* AgPH2S4 (P1): r2SCAN average Bader charge of Ag 0.46 e, average Bader charge of P 1.74 e, average Bader charge of H 0.05 e, average Bader charge of S -0.57 e
* Sn₂RhBa₆ (P2₁/c): r2SCAN average Bader charge of Ba 1.03 e, average Bader charge of Rh -1.62 e, average Bader charge of Sn -2.16 e